Simulation summary

Calculations on the As(S) defect (site 1 of 4) in triclinic Mo4 S4 Se3 Te1 [P1, #1] (substitution level 1/8) with optPBE-vdW yield a substitution energy of 1.7 eV.

Calculations on the Pt(Co) defect in orthorhombic Co1 Cu1 In1 [Cmcm, #63] (substitution level 1/8) with N12 yield a density of states within about 0.4 eV of the Fermi level of 0.719 states/eV per atom, a spin polarisation near the Fermi level of -4.19 %, a net spin moment of the cell of 0.740 μB and a largest spin moment on one atom of 1.234 μB.

With HSEsol+SOC, we obtain for the (001) surface of LuTaO4 [C2/m] (13.4 Å film) a calculated band gap of 5.0 eV.

With r2SCAN+rVV10, we obtain for Zr2RuRh [Amm2] a density of states within about 0.4 eV of the Fermi level of 0.483 states/eV per atom.

With DFT (PBEsol), we obtain for the (1 1 0) face of Heusler CeCu2In (slab thickness = 7.0 Å) a work function of 3.2 eV.

Calculations on the v(S)^0 defect (site 2 of 4) in rhombohedral cadmium sulfide (CdS) [R3m, #160] (32-site supercell, μ_Cd at the Cd-rich limit) with PET-OMat-S (machine-learned potential) yield a formation energy of 1.4 eV.

Calculations on orthorhombic Bi4 Cs4 La4 S1 Se1 [Cmmm, #65] with DFT (PBEsol) (remark: doubtful: it relaxed to a cell whose proportions differ from the given one's by over 8%) yield a volume of 43 Å³ per atom.

With AM05, we obtain for the Y(La) defect (site 1 of 2) in orthorhombic Ca3 La3 Sn4 [Amm2, #38] (substitution level 1/9) (remark: doubtful: it includes the strain energy of another functional's geometry) a substitution energy of 0.2 eV.

Calculations on the Sn(B) defect (6-fold site) in α-boron (substitution level 1/48) with r2SCAN meta-GGA yield a substitution energy of 7.9 eV.

Calculations on the (100) surface of FePt2Ni [I-4m2] (7.4 Å film) with DFT (PBEsol) yield a density of states within about 0.2 eV of the Fermi level of 1.139 states/eV per atom, a spin polarisation near the Fermi level of -45.87 % and a largest spin moment on one atom of 3.185 μB.

With r2SCAN meta-GGA, we obtain for the (110) surface of PbSn2SSe2 [I4/mmm] (5.9 Å film) an electron affinity of 3.0 eV.

With r2SCAN meta-GGA, we obtain for cubic Al1 Au1 Zr1 [F-43m, #216] a volume of 21 Å³ per atom.

Calculations on the (0 1 0) face of monoclinic Ag1 Cd1 In1 Se3 [Cm, #8] (slab thickness = 10.7 Å) with HSE06 hybrid DFT yield a surface energy of 0.3 J/m².

With SOGGA11, we obtain for monoclinic As1 Cu1 O1 Sr2 [P2_1/m, #11] a hole mass (harmonic mean over directions) of 0.283 m_e.

With r2SCAN meta-GGA, we obtain for the v(Cl)^0 defect in cubic perovskite cesium manganese chloride (40-atom supercell, referenced to the pure elements) (remark: doubtful: it includes the strain energy of another functional's geometry) a formation energy of 4.6 eV.

With mBEEF, we obtain for the (1 0 0) face of orthorhombic Co1 P1 Te1 [Pca2_1, #29] (slab thickness = 8.7 Å) an electron affinity of 4.8 eV.